strontium sulfide (SrS3) (space group Aea2) ((001) in-plane biaxial strain of +2.4%) was studied in B3LYP, where its calculated smallest direct gap equals 2.600 eV.
Within hybrid DFT (HSE06), MoPt2-type VPt2 (space group Immm) is found to have a calculated band gap of 0.00 eV.
Within OFR2, magnesium cadmium zinc sulfide (MgCd3Zn6S10) (space group Pm) is found to have a mean electron mass of 0.17 electron masses.
lead cadmium sulfide (PbCdS2) (space group P3m1) (P = 2 GPa) was studied in HSE06@PBE, where its calculated smallest direct gap equals 2.497 eV.
Within hybrid DFT (HSE06), MnPd8 intermetallic (space group I4/mmm) ((110) in-plane biaxial strain of -1%) is found to have a calculated band gap of 0.00 eV.
gallium copper silver oxide (Ga2CuAgO4) (space group P-6m2) was studied in evGW0@r2SCAN, where its calculated band gap equals 1.58 eV.
Within MGGAC, Heusler Co2FeIn (space group Fm-3m) is found to have a net moment of 1.39 μB per atom.
Within HISS, Mn2C (space group P63/mmc) is found to have a volume of 8.3 Å³ per atom.
strontium silver antimonide (Sr2AgSb) (space group Fm-3m) was studied in WC, where its volume equals 30.0 Å³ per atom.
C16H11BrO (space group P1) was studied in r2SCAN+D3(BJ) (remark: doubtful), where its mean electron mass equals 5.40 electron masses.
Ti2N2S (space group Cmc21) (uniaxially strained by +1% along [001]) was studied in DFT (r2SCAN), where its energy relative to the unstrained cell equals 0.482 meV/atom and its uniaxial stress, positive in tension equals 0.872 GPa.
Within DFT (r2SCAN), Hf2OCl5 (space group I4/mmm) (+2% biaxial strain in the (001) plane) is found to have a density of states within about 0.2 eV of the Fermi level of 0.342 states/eV per atom and a mean in-plane stress, positive in tension of 2.810 GPa.